DFT results

Calculations on a random alloy of Lu0.625Gd0.375TaO4 [P2/c] with r2SCAN meta-GGA yield a mean atomic volume of 12.2 Å³/atom.

Calculations on the random-alloy phase of CuWₓMo₁₋ₓO₄ (x = 0.625) [P1̄] with r2SCAN meta-GGA yield a mean atomic volume of 11.1 Å³/atom.

Calculations on In₃O₆V [R3̄] with r2SCAN meta-GGA yield a mean atomic volume of 12.4 Å³/atom.

With r2SCAN meta-GGA, we obtain for Ca₂O₃Sr [P3̄m1] a mean atomic volume of 14.9 Å³/atom.